crystal & space group & method & result \\
\hline
tetragonal Ge1 Ru5 Ti4 & P4/mmm, #123 & DFT (r2SCAN) & Ru–Ge nearest-neighbor distance 2.61 Å; Ti–Ru nearest-neighbor distance 2.65 Å \\
CsInPuSe3 & P21/m & r2SCAN+rVV10 & volume 34.1 Å³ per atom \\
monoclinic Ni2 Rh6 V1 & C2/m, #12 & DFT (r2SCAN) & net magnetization 0.23 μB/atom \\
monoclinic Ir1 K2 O12 Os3 & C2, #5 & DFT (r2SCAN) & principal EFG component V$_{zz}$ at the K site -0.47 ×10²¹ V/m²; η$_Q$(K) 0.93; K quadrupolar coupling constant C$_Q$ (absolute value) 0.686 MHz; frequency of the uppermost K NQR line 0.389 MHz \\